Computed values

When NiSi2 (space group Fm-3m) (+5.4% shear strain between [001] and [110]) is calculated with DFT-PBE, the wavenumber of the lowest-lying optical phonon at the Brillouin zone centre (negative if imaginary) is 279.1 1/cm.
When GeSiO4 (space group P21) (-1.5% (001) biaxial strain) is calculated with rigid-ion Morse (force field), the wavenumber of the lowest-lying optical phonon at the Brillouin zone centre (negative if imaginary) is 54.28 1/cm.
We ran PET-MAD-S 1.6 (machine-learned potential) on AgLi3Se2 (space group R-3m) and found that its wavenumber of the lowest-lying optical phonon at the Brillouin zone centre (negative if imaginary) is -66.54 1/cm.
When 1T-PtSe2 (at 1.5 GPa) is calculated with DFT (LDA), the wavenumber of the lowest-lying optical phonon at the Brillouin zone centre (negative if imaginary) is 165.8 1/cm.
When a sheet of InScSTe2 (biaxial in-plane strain ε = +1%) is calculated with DFT (LDA), the wavenumber of the lowest-lying optical phonon at the Brillouin zone centre (negative if imaginary) is 17.81 1/cm.
We ran DFT-PBE on rock-salt CaS (space group Fm-3m) (+1% uniaxial strain along [001]) and found that its wavenumber of the lowest-lying optical phonon at the Brillouin zone centre (negative if imaginary) is 198.6 1/cm, its average electronic part of the relative permittivity is 4.977, its static refractive index n(0) averaged over directions is 2.231 and its birefringence n∥ − n⊥ relative to the optic axis is -0.007.
We ran PET-OMat-S (machine-learned potential) on PtCu2Ga2 (space group R3m) and found that its wavenumber of the lowest-lying optical phonon at the Brillouin zone centre (negative if imaginary) is 44.57 1/cm.
When HfSiC2 (space group P3m1) (-0.5% (11-20) biaxial strain) is calculated with DFT-PBE, the wavenumber of the lowest-lying optical phonon at the Brillouin zone centre (negative if imaginary) is 31.54 1/cm.
When Hg5SeTe4 (space group R3m) is calculated with PET-OMAD-S (machine-learned potential), the wavenumber of the lowest-lying optical phonon at the Brillouin zone centre (negative if imaginary) is 12.16 1/cm.
We ran DFT-PBE on SrAgNiAs2 (space group I-4m2) and found that its wavenumber of the lowest-lying optical phonon at the Brillouin zone centre (negative if imaginary) is 33.74 1/cm.
We ran rVV10 on ScPbPCl2 (space group P-6m2) and found that its wavenumber of the lowest-lying optical phonon at the Brillouin zone centre (negative if imaginary) is -88.57 1/cm.
When Pt2Ni2SiGe3 (space group Pm) is calculated with SevenNet-0 (machine-learned potential), the wavenumber of the lowest-lying optical phonon at the Brillouin zone centre (negative if imaginary) is 36.54 1/cm.
When VTa3P4 (space group Pmm2) is calculated with PET-OMat-S (machine-learned potential), the wavenumber of the lowest-lying optical phonon at the Brillouin zone centre (negative if imaginary) is 115.2 1/cm.
We ran DFT-PBEsol on Al3GaAs4 (space group P-43m) (-2.25% (111) biaxial strain) and found that its wavenumber of the lowest-lying optical phonon at the Brillouin zone centre (negative if imaginary) is 73.47 1/cm.
When a sheet of CoCl2 (uniaxial ε = +1.5% along the shortest lattice translation) is calculated with DFT-PBEsol, the wavenumber of the lowest-lying optical phonon at the Brillouin zone centre (negative if imaginary) is 156.2 1/cm.
We ran PET-OMat-S (machine-learned potential) on MnCoNi (space group P3m1) and found that its wavenumber of the lowest-lying optical phonon at the Brillouin zone centre (negative if imaginary) is 117.1 1/cm.
We ran PET-OMat-S (machine-learned potential) on a sheet of Bi and found that its wavenumber of the lowest-lying optical phonon at the Brillouin zone centre (negative if imaginary) is 113.5 1/cm.
We ran DFT-r2SCAN on SnGeO4 (space group I-4m2) (+1.2% [001] uniaxial strain) and found that its wavenumber of the lowest-lying optical phonon at the Brillouin zone centre (negative if imaginary) is 155.8 1/cm.
When a sheet of GeSe is calculated with DFT (LDA), the wavenumber of the lowest-lying optical phonon at the Brillouin zone centre (negative if imaginary) is 67.46 1/cm.
When Al4As3Sb (space group R3m) (at 2 GPa) is calculated with DFT-PBE, the wavenumber of the lowest-lying optical phonon at the Brillouin zone centre (negative if imaginary) is 46.60 1/cm.
When InGa3N4 (space group P3m1) is calculated with PET-MAD-S 1.6 (machine-learned potential), the wavenumber of the lowest-lying optical phonon at the Brillouin zone centre (negative if imaginary) is 78.62 1/cm.
When Sc2BiAlO6 (space group R3) is calculated with MACE-MPA-0+D3(BJ) (machine-learned potential), the wavenumber of the lowest-lying optical phonon at the Brillouin zone centre (negative if imaginary) is 131.2 1/cm.
When CuH4CoO4 (space group P-1) is calculated with rVV10, the wavenumber of the lowest-lying optical phonon at the Brillouin zone centre (negative if imaginary) is -92.94 1/cm.
We ran PET-OMAD-S (machine-learned potential) on SrTiB4C4 (space group P4/m) and found that its wavenumber of the lowest-lying optical phonon at the Brillouin zone centre (negative if imaginary) is 95.41 1/cm.
We ran DFT-PBEsol on TaRuCoAl (space group P4mm) (+1.5% (001) biaxial strain) and found that its wavenumber of the lowest-lying optical phonon at the Brillouin zone centre (negative if imaginary) is 134.8 1/cm.
When TiSnO4 (space group Pnc2) (-1.6% [010] uniaxial strain) is calculated with DFT-PBE, the wavenumber of the lowest-lying optical phonon at the Brillouin zone centre (negative if imaginary) is 144.9 1/cm, the average electronic part of the relative permittivity is 5.571 and the static refractive index n(0) averaged over directions is 2.360.
When corundum-type Rh2O3 (+1% (0001) biaxial strain) is calculated with r2SCAN+D3(BJ), the wavenumber of the lowest-lying optical phonon at the Brillouin zone centre (negative if imaginary) is 201.7 1/cm.
We ran PET-OMAD-S (machine-learned potential) on ZrTiSi2 (space group Cmmm) and found that its wavenumber of the lowest-lying optical phonon at the Brillouin zone centre (negative if imaginary) is -63.37 1/cm.
When hexagonal-diamond Ge (space group P63/mmc) (+3.6% biaxial strain in the (0001) plane, other dimensions held) is calculated with GFN1-xTB (tight binding), the wavenumber of the lowest-lying optical phonon at the Brillouin zone centre (negative if imaginary) is 54.11 1/cm.
We ran PET-MAD-S 1.6 (machine-learned potential) on W2Mo (space group Fmmm) and found that its wavenumber of the lowest-lying optical phonon at the Brillouin zone centre (negative if imaginary) is 109.4 1/cm.
We ran PET-OMAD-S (machine-learned potential) on Ti8Mo4CN3 (space group P-3m1) and found that its wavenumber of the lowest-lying optical phonon at the Brillouin zone centre (negative if imaginary) is -67.18 1/cm.
We ran DFT-r2SCAN on Zn3S2Te (space group I-4m2) ((001) in-plane biaxial strain of -4.5%, no out-of-plane cell relaxation) and found that its wavenumber of the lowest-lying optical phonon at the Brillouin zone centre (negative if imaginary) is 53.44 1/cm.